DFT results

Mn4CoSr7Sb4O24 (P1) by HSE06 hybrid DFT -> volume 12.3 Å³ per atom
ThBa2S6 (P4_2/nmc) by r2SCAN meta-GGA -> formation energy -1.93 eV per atom